We ran r²SCAN+rVV10 on an N atom (in Cl3H3MoN2; bonded to 2 H and N; accepting an H bond from N, donating an H bond to Cl) of the adsorbed product of the step N-MoCl4* + N2H4 → N-MoCl3(NHNH2)* + HCl (earlier: MoCl5 binds at N-H and loses Cl as HCl) on β-Si3N4(0001) termination carrying 6.0 NH2 + 6.0 NH per nm² (adsorbed at a surface density of 0.67 × 10¹⁴ per cm²) (remark: the product may have lower forms) and found that its nitrogen–hydrogen bond length is 1.02 Å, its length of the N–N bond is 1.42 Å, its H···acceptor distance of the hydrogen bond accepted from N is 2.11 Å, its r(H···Cl) as hydrogen-bond donor is 2.38 Å and its vertical offset Δz from the highest non-H atom of the pre-adsorption surface is 2.7 Å.